Relaxed structures from a DFT study of the reaction SiCl4* → SiCl3* + Cl* on Si-terminated Mo3Si(110) precovered with 3.7 N(CH3)2 per nm²

They can include metastable forms and reference structures, such as a clean host or a free molecule. Learned potentials proposed many of the starting structures, and made any amorphous part.

A slab (C10H30Mo48N5Si24), relaxed in rev-vdW-DF2 with the first 32 atoms held:
117
Lattice="11.9807 0 0 -3.9936 11.2955 0 0 0 27.5" pbc="T T F"
Si 5.99 0 6
Si 9.984 1.412 6
Si 1.997 2.824 6
Si 5.99 4.236 6
Si -1.997 5.648 6
Si 1.997 7.06 6
Si 5.99 8.472 6
Si -1.997 9.884 6
Mo 0.499 0.706 6.865
Mo 3.494 0.706 6.865
Mo -0.499 3.53 6.865
Mo 8.486 3.53 6.865
Mo 4.493 6.354 6.865
Mo 7.488 6.354 6.865
Mo 0.499 9.178 6.865
Mo 3.494 9.178 6.865
Mo 7.987 0.706 7.729
Mo 5.99 2.118 7.729
Mo 3.994 3.53 7.729
Mo 1.997 4.942 7.729
Mo 0 6.354 7.729
Mo -1.997 7.766 7.729
Mo 7.987 9.178 7.729
Mo 5.99 10.589 7.729
Mo 1.498 2.118 8.594
Mo 10.483 2.118 8.594
Mo 6.489 4.942 8.594
Mo 9.485 4.942 8.594
Mo 2.496 7.766 8.594
Mo 5.491 7.766 8.594
Mo -1.498 10.589 8.594
Mo 1.498 10.589 8.594
Si 3.98 1.409 9.433
Si 3.987 5.658 9.428
Si 7.991 7.052 9.444
Si -0.006 8.483 9.434
Si 3.996 9.879 9.431
Si 11.978 0.003 9.45
Si 7.991 2.825 9.45
Si -0.004 4.237 9.45
Mo 9.442 0.629 10.331
Mo 6.517 0.781 10.333
Mo 5.431 3.442 10.284
Mo 2.536 3.608 10.344
Mo 1.433 6.274 10.309
Mo -1.454 6.427 10.347
Mo -2.575 9.108 10.307
Mo 6.555 9.235 10.337
Mo 1.993 0.724 11.133
Mo 5.988 6.353 11.112
Mo 1.994 9.2 11.131
Mo 0.01 2.147 11.158
Mo 9.989 3.538 11.159
Mo 7.981 4.931 11.163
Mo 4.002 7.78 11.162
Mo 0.008 10.619 11.157
Mo 3.576 5.084 12.014
Mo -0.43 7.912 12.015
Mo 4.4 10.476 12.01
Mo 4.412 2.019 12.109
Mo 7.521 2.151 12.074
Mo 8.385 7.597 12.146
Mo 7.545 10.718 12.1
Mo 0.428 4.849 12.174
Si 5.928 4.12 12.634
Si -2.077 9.803 12.649
Si 9.931 1.392 12.727
Si 1.941 6.994 12.658
Si 2.026 2.892 12.764
Si -1.991 5.711 12.758
Si 6.05 8.538 12.774
Si 5.999 0.048 12.864
N 3.187 2.38 14.141
N 7.145 7.819 14.145
N 10.702 0.509 14.165
N -0.895 5.285 14.187
H 6.037 6.012 14.175
H 2.547 0.368 14.279
H 0.462 1.682 14.346
H 10.452 3.288 14.375
H 1.214 9.047 14.402
H -0.441 7.336 14.534
H 3.627 4.419 14.576
H 4.886 10.768 14.564
N 2.086 10.941 14.597
H 8.096 9.613 14.743
C 6.666 6.614 14.84
C 3.007 1.139 14.91
C -0.187 1.057 14.972
C -1.225 4.124 15.016
H 7.018 1.461 15.096
C 3.58 3.441 15.082
C -0.515 6.384 15.086
C 5.73 11.229 15.102
H 3.983 0.768 15.244
H 7.52 5.996 15.17
C 7.829 8.637 15.158
C 1.547 9.737 15.19
H 0.409 0.235 15.399
H 4.578 3.23 15.504
H 0.467 6.181 15.545
H 8.761 8.13 15.466
C 6.532 0.602 15.586
H -0.342 3.832 15.608
H 9.926 4.354 15.714
H 6.067 6.9 15.726
H 6.199 10.466 15.738
H 9.329 0.732 15.754
H 2.374 1.316 15.798
H -0.575 1.661 15.812
H 2.31 9.217 15.803
H 0.681 9.956 15.85
H 2.844 3.513 15.906
H -1.272 6.509 15.884
H 7.195 8.76 16.055
H 5.697 0.989 16.206
H 7.252 0.134 16.282
